Formula, System, Method, Remark, Result
tetragonal (P42/nmc) HfO2:Mn with Mn at a cation-site fraction of 9.38% and compensating V_O at an O-site fraction of 4.69%, "stress-free, one quasi-random Hf29Mn3O61 cell", r2SCAN+rVV10, "the tetragonal cell is distorted, and is tetragonal only on average", effective coordination number around Mn 5.6; average bond distance of Mn to its bonded neighbors 2.176 angstrom; effective coordination number around Hf 6.8; average bond distance of Hf to its bonded neighbors 2.137 angstrom; effective coordination number around O 3.6; average bond distance of O to its bonded neighbors 2.142 angstrom
tetragonal (P42/nmc) ZrO2:Mn with Mn at a cation-site fraction of 3.12% and compensating V_O at an O-site fraction of 1.56%, "stress-free, one quasi-random Zr31MnO63 cell", r2SCAN+rVV10, -, effective coordination number around Mn 5.3; average bond distance of Mn to its bonded neighbors 2.158 angstrom; effective coordination number around Zr 6.7; average bond distance of Zr to its bonded neighbors 2.155 angstrom; effective coordination number around O 3.4; average bond distance of O to its bonded neighbors 2.155 angstrom
non-polar orthorhombic (Pbcn) Hf0.5Zr0.5O2 with Mn on 3.12% of the cation sites and compensating vacancies on 1.56% of the O sites, "stress-free, one quasi-random Zr16Hf15MnO63 cell", r2SCAN+rVV10, -, effective coordination number around Mn 4.9; average bond distance of Mn to its bonded neighbors 2.097 angstrom; effective coordination number around Hf 5.7; average bond distance of Hf to its bonded neighbors 2.078 angstrom; effective coordination number around Zr 5.7; average bond distance of Zr to its bonded neighbors 2.092 angstrom